Simulation summary

Compound & Theory & Result \\
\hline
Mo Σ5(310) GB with C_i (site 1) + O_i (site 2) + C_Mo (tight site) & PET-MAD (a learned potential) & grain boundary segregation energy per defect -1.82 eV; grain-boundary free volume 1.48 Å \\
oxygen on a monolayer of Ir on Pt on Pd(111) & r²SCAN (VASP) & E_ads(O) at 1/4 ML -2.06 eV \\
O hopping along O-Si⁴⁺-O in amorphous SiO2, model A (around 1: Si-O-Si 119° and 138°) & HSE06 & hop reaction energy (E_FS − E_IS) 0.190 eV; migration barrier height ΔE_m 2.36 eV \\
boron diffusion along the Si²⁺-O-Si³⁺ bridge (site 19, bond angle 148°) in model B of the SiO₂/Si(001) interface at a strain of +3.6% & PET-MAD (a learned potential) & hop reaction energy (E_FS − E_IS) 0.850 eV \\
Si jump Si²⁺ → O → Si⁴⁺ in Si(001)/SiO₂ interface model A (across no. 19, Si-O-Si bond angle of 144°) & HSE06 & E_f (relative to the atom in c-Si) 4.25 eV; hop reaction energy (E_FS − E_IS) -0.120 eV; migration barrier height ΔE_m 0.87 eV \\
O-covered Ir(111) & the mean of r²SCAN and BEEF-vdW & E_ads(O) at 1/4 ML -1.59 eV; incremental adsorption energy of O from 1/4 to 1/2 ML coverage -1.30 eV; adsorption energy E_ads of the O added between 1/2 and 1 ML -0.33 eV; perpendicular stretch frequency ν_⊥ of O adatoms at 1/4 ML 487 cm⁻¹; energy change on swapping the surface and subsurface layers under oxygen 0.00 eV atom⁻¹ \\
(202̄3) Ru GB with S solute in interstitial void 2 & r²SCAN & grain-boundary free volume 0.550 Å; specific grain boundary resistance 0.81 fΩ m² \\
substitutional B on Si site 2 (1 Ti and 4 Si neighbors) in layer 2 of the a-Ti₀.₅₀Si₀.₅₀/Si interface (sample 26) & HSE06+SOC & ΔE_seg (bulk reference) -1.09 eV; ΔΦ_Bn 0.150 eV \\
Σ19(116) boundary in molybdenum & r²SCAN & grain-boundary free volume 0.320 Å; specific grain boundary resistance 0.824 fΩ m² \\
a Σ19(331) grain boundary in Rh with S in hole 1 and N for its roomy atom & HSE06 (our DFT code, on a learned potential's structure, coarse mesh) & grain boundary segregation energy per defect -0.85 eV \\
Σ9(114) grain boundary in Mo with O at interstitial site 2 & r²SCAN (VASP, on a learned potential's structure, cutoff ev: 450, mesh ang: 32, semicore: True) & grain boundary segregation energy per defect -1.81 eV; γ_GB 0.75 J/m² \\
Co Σ11(113) with C_i at GB site 1 & r²SCAN & grain boundary segregation energy per defect -0.68 eV; γ_GB -0.52 J/m²; grain-boundary free volume 0.282 Å; specific grain boundary resistance 0.699 fΩ m² \\
Cu Σ5(310) GB with two C interstitials (sites 1 and 2) & r²SCAN (VASP, on a learned potential's structure, cutoff ev: 450, mesh ang: 32) & grain boundary segregation energy per defect -0.51 eV; γ_GB 0.15 J/m² \\
the insertion of P(NH2) into H3Si-SiH3 & MP2 (Psi4) & insertion barrier ΔE‡ 8.47 kJ/mol; ΔE_rxn -231.81 kJ/mol; singlet-triplet energy difference of the attacking reactant -13.29 kJ/mol \\
As hopping along Se(for Si³⁺)-O-Si⁴⁺ at a Si(110)/SiO2 interface, model A (across 6: Si-O-Si 131°) & HSE06 & E_f (relative to the atom in c-Si) 0.85 eV; hop reaction energy (E_FS − E_IS) -1.22 eV; migration barrier height ΔE_m 0 eV \\
O/Pd(1 ML)/Au(111) & the mean of r²SCAN and BEEF-vdW & E_ads(O) at 1/4 ML -1.31 eV; incremental adsorption energy of O from 1/4 to 1/2 ML coverage -0.96 eV; adsorption energy E_ads of the O added between 1/2 and 1 ML 0.27 eV; adsorbate-induced work function change at 1/4 ML 0.52 eV; perpendicular stretch frequency ν_⊥ of O adatoms at 1/4 ML 381 cm⁻¹; energy change on swapping the surface and subsurface layers under oxygen 0.32 eV atom⁻¹ \\
oxidative addition of the H₃Si–SH bond to SiH(OH) & MP2 (Psi4, basis: jun-cc-pV(Q+d)Z) & ΔE_rxn -198.53 kJ/mol \\
arsenic atom replacing germanium at site 4 (atomic plane 3, 4 Si in the first coordination shell) in sample 2 of the junction between Si₀.₅Ge₀.₅ and amorphous Ni₀.₅₀(Si,Ge)0.50 & HSE06+SOC & ΔE_seg (bulk reference) -0.7 eV; ΔΦ_Bn -0.627 eV \\
C_i in the film of the a-Ti₀.₅₀(Si,Ge)0.50/Si₀.₅Ge₀.₅ contact stack (site 3, neighbors Ti ×1 and Ge ×2, sample #4) & r²SCAN (VASP, relaxed) & ΔE_seg (bulk reference) -1.22 eV; ΔΦ_Bn -0.028 eV; dopant-induced volume change 0.934 Å3 \\
Rh Σ11(113) with N_i at GB site 1 & r²SCAN (CP2K, on a learned potential's structure, mesh ang: 28, transmission mesh ang: 130) & specific grain boundary resistance 0.531 fΩ m² \\
Σ3(111) grain boundary in Rh with P at interstitial site 1 & r²SCAN & grain boundary segregation energy per defect -0.13 eV; grain-boundary free volume 1.59 Å \\
O adsorbed on monolayer Pt on Cu/Pd(111) under +0.8% strain & BEEF-vdW (VASP, free layers: 2, k points: 12, layers: 4) & E_ads(O) at 1/4 ML -0.86 eV \\
Sn for Si in plane 3 (site 1, with 1 Ge and 3 Si as neighbours) at a contact of amorphous Ti0.50(Si,Ge)0.50 on Si0.5Ge0.5, sample 13 & r²SCAN & dopant-induced volume change 10.4 Å3; post-dopant-removal residual energy 0.00018 eV; magnitude of the volume change remaining once the dopant is removed 0.014 Å3 \\
oxygen on a monolayer of Rh on Ir(111), after 1000 L of O2 at 280 K & r²SCAN (VASP, hop ceiling: 10) & ΔE_ads for the last O atoms to adsorb -1.69 eV; average oxygen chemisorption energy -1.90 eV \\